Simulation summary

[r2SCAN+rVV10] t-Hf0.5Zr0.5O2:Zn (P42/nmc) with 3.12% Zn on the cation sublattice and 1.56% charge-compensating V_O on the O sublattice, clamped to the polar phase's (111) plane at -2% biaxial strain, in its own lowest orientation, one quasi-random Zr16Hf15ZnO63 cell (remark: this method missed its lab check; the tetragonal cell is distorted, and is tetragonal only on average): film energy relative to the polar orthorhombic phase (Pca2_1) film = 12.7 meV per formula unit
[r2SCAN+rVV10] tetragonal (P42/nmc) ZrO2 with uncompensated vacancies on 3.12% of the O sites, clamped to the polar phase's (111) plane at -2% biaxial strain, in its own lowest orientation, Zr32O62 cell (remark: this method missed its lab check): film energy relative to the polar orthorhombic phase (Pca2_1) film = 1.0 meV per formula unit
[GGA-PBEsol] La/Nb-codoped ZrO2 in the antipolar Pbca phase, 6.25 cation% La and 6.25 cation% Nb, clamped to the polar phase's (001) plane at 0% biaxial strain, in its own lowest orientation, one quasi-random Zr28La2Nb2O64 cell (remark: not checked against measurements): film energy relative to the polar orthorhombic phase (Pca2_1) film = -8.4 meV per formula unit
[r2SCAN+rVV10] non-polar orthorhombic Hf0.5Zr0.5O2 (space group Pbcn), clamped to the polar phase's (101) plane at +3% biaxial strain, in its own lowest orientation, one quasi-random Hf16Zr16O64 cell (remark: not checked against measurements): film energy relative to the polar orthorhombic phase (Pca2_1) film = 24.3 meV per formula unit
[r²SCAN] t-HfO2:La (P42/nmc) with 12.5% La on the cation sublattice and 3.12% charge-compensating V_O on the O sublattice, clamped to the polar phase's (001) plane at -2% biaxial strain, in its own lowest orientation, one quasi-random Hf28La4O62 cell (remark: the same calculation in r2SCAN+rVV10 missed its lab check; the polar phase is strongly distorted; the tetragonal cell is distorted, and is tetragonal only on average): film energy relative to the polar orthorhombic phase (Pca2_1) film = -18.6 meV per formula unit
[r²SCAN] tetragonal (P42/nmc) ZrO2 with Er on 6.25% of the cation sites and compensating vacancies on 1.56% of the O sites, clamped to the polar phase's (001) plane at 0% biaxial strain, in its own lowest orientation, one quasi-random Zr30Er2O63 cell (remark: the same calculation in r2SCAN+rVV10 missed its lab check): film energy relative to the polar orthorhombic phase (Pca2_1) film = 13.1 meV per formula unit
[LDA] Ba-doped m-Hf0.5Zr0.5O2 (P21/c), 3.12 cat% Ba, with 1.56% compensating O vacancies, clamped to the polar phase's (111) plane at +3% biaxial strain, in its own lowest orientation, one quasi-random Zr16Hf15BaO63 cell (remark: not checked against measurements): film energy relative to the polar orthorhombic phase (Pca2_1) film = -45.2 meV per formula unit
[r²SCAN] polar orthorhombic (Pca21) Hf0.5Zr0.5O2 with Sr on 3.12% of the cation sites and compensating vacancies on 1.56% of the O sites, clamped to the polar phase's (001) plane at +2% biaxial strain, in its own lowest orientation, one quasi-random Zr16Hf15SrO63 cell (remark: not checked against measurements): film energy relative to the polar orthorhombic phase (Pca2_1) film = -15.0 meV per formula unit